DFT results

| Formula | Symmetry | Case | Theory | Result |
|---|---|---|---|---|
| NTiY$_{2}$ | No. 71 | - | r²SCAN | shear modulus 46 GPa; tensile modulus 115 GPa |
| LaPt2Zn4 | P42/mnm | (201) surface | r²SCAN | work function 3.74 eV |
| Pd6SnSb | P4/mmm | interstitial Zn | r²SCAN | Zn binding energy (one added atom) -1.65 eV; single-Zn insertion potential -0.82 V; change in cell volume induced by one extra zinc atom 33.4 Å^3; net cell magnetic moment change ΔM for one added Zn atom 0.00 μB |
| PbMoO2 | C2/m | - | r²SCAN | ρ 8.75 g cm⁻³; cohesive energy 4.86 eV/atom |